a learned potential run on amorphous Al2O3–Ta2O5–SiO2 (28.2 mol% Al2O3, 24.4 mol% Ta2O5, 47.3 mol% SiO2) finished: density = 4.054 g/cm³, number density = 67.136 atoms/nm³, mean coordination of the cations = 4.446
r²SCAN+rVV10 run on amorphous Se41Sb30S29 (remark: a learned potential made the glass) finished: density = 4.52 g/cm³